Calculated properties

DFT-LDA gives Cr1 Ni5 (10-10) [P-62m, No. 189] (film thickness 14.7 Å) (remark: doubtful) an E_vac − E_F of 4.6 eV.

vdW-DF predicts that the (010) surface of Pd3Ag2Sn [Cmmm] (6.1 Å film) has an E_vac − E_F of 4.3 eV.

DFT-LDA gives the (001) surface of BaSi2 [P4332] (5.0 Å film) an E_vac − E_F of 3.2 eV.

HSEsol gives Ag2 As1 Ba1 Bi1 (100) [P4/nmm, No. 129] (film thickness 7.0 Å) an E_vac − E_F of 4.3 eV.

HSE06 hybrid DFT gives the (110) surface of Ta8Ir [I4/mmm] (6.8 Å film) an E_vac − E_F of 4.9 eV.

DFT-LDA gives Al1 Mg3 Y3 Zn2 (10-10) [P-62m, No. 189] (film thickness 19.7 Å) an E_vac − E_F of 3.3 eV.

r2SCAN meta-GGA predicts that In6 Ti5 (001) [Immm, No. 71] (film thickness 19.8 Å) has an E_vac − E_F of 4.0 eV.

HSE06 hybrid DFT predicts that a (111) film of V (about 8 Å thick, with W for the outermost V) has an E_vac − E_F of 4.1 eV.

r2SCAN meta-GGA gives the (100) face of vanadium digermanide (VGe2) [I4/mmm, No. 139] (film thickness 9.7 Å) an E_vac − E_F of 4.8 eV.

GGA-PBEsol gives Ag1 Au4 Pd4 (100) [I4/mmm, No. 139] (film thickness 12.7 Å) an E_vac − E_F of 5.1 eV.

HSEsol predicts that the (001) surface of Pd5AuAl6 [P2/m] (13.0 Å film) has an E_vac − E_F of 4.9 eV.

HSE06 hybrid DFT predicts that Hf2 N1 Zn1 (11-20) [R-3m, No. 166] (film thickness 6.4 Å) has an E_vac − E_F of 3.2 eV.

rMS-RPBEl gives Co2 La2 Mg1 (010) [Immm, No. 71] (film thickness 8.6 Å) an E_vac − E_F of 3.0 eV.

r2SCAN meta-GGA gives Ni1 O4 V1 (001) [C2/m, No. 12] (film thickness 18.0 Å) an E_vac − E_F of 6.8 eV.

vdW-DF3-opt2 gives the (010) surface of Zr2TiN [Immm] (8.1 Å film) an E_vac − E_F of 3.6 eV.

GGA-PBEsol predicts that substitutional Bi on the Te site (BiTe) (next to 2 Hf and 1 Zr) in a sheet of ordered Hf0.5Zr0.5STe (with 12.5% bismuth) has an E_vac − E_F of 5.0 eV.